With r²SCAN+U, we obtain for FeTiO3 (Cmcm) a mean spins with what they induce (Fe) of 4 μB.